Q: What does PET-OMat-S (machine-learned potential) give for the (11$\bar{2}$0) facet of AuCrTe$_{2}$ (R$\bar{3}$m) (film thickness 7.9 Å)?
A: The surface energy σ is 0.38 J/m2.

Q: What does HISS give for the (11$\bar{2}$0) facet of BeZn$_{4}$S$_{5}$ (R3m) (film thickness 7.4 Å) (remark: doubtful: it includes the strain energy of another functional's geometry)?
A: The surface energy σ is 0.48 J/m2.

Task: estimate the DFT (PBEsol) result for the (11-20) surface of IrCu3Al6 (P3m1) (6.2 Å film).
Answer: surface energy σ 1.48 J/m2

Q: What does HISS give for the (010) facet of Y$_{8}$ZnAl$_{2}$ (C2/m) (film thickness 7.6 Å) (remark: doubtful: it includes the strain energy of another functional's geometry)?
A: The surface energy σ is 1.11 J/m2.